Formula; Symmetry; Method; Volumetric mass density [g/cm^3]; Energy above the convex hull of competing phases [meV per atom]; Crystal binding energy relative to isolated atoms [eV atom⁻¹]
CsPb2Br5; P4/mbm; r²SCAN+rVV10; 5.68; 11; 3.13